First-principles data

Mo2Al3 [I4/mmm]; DFT (PBE); basal-plane ρλ 11.79 10⁻¹⁶ Ω m²; c-axis resistivity scaling figure of merit (ρ_0λ) 15.42 10⁻¹⁶ Ω m²; Poisson's ratio (Voigt–Reuss–Hill average) 0.317